Simulation summary

| crystal | symmetry | method | result |
|---|---|---|---|
| Ge8Sn4SeSTe10 | Cm | MACE-MPA-0 (machine-learned potential) | shear modulus (Hill average) 12.60 GPa; Young's modulus (Hill average) 33.03 GPa; highest zone-centre vibration of the computed cell 201.9 cm⁻¹; Poisson's ratio (Hill average) 0.311; longitudinal speed of sound in a polycrystal 2.814 km/s; transverse speed of sound in a polycrystal 1.473 km/s |
| Y5Ru2O12 | C2/m | SevenNet-l3i5 (machine-learned potential) | shear modulus (Hill average) 60.33 GPa; Young's modulus (Hill average) 160.7 GPa; Poisson's ratio (Hill average) 0.332; longitudinal speed of sound in a polycrystal 6.607 km/s; transverse speed of sound in a polycrystal 3.317 km/s; elastic Debye temperature 466.7 K |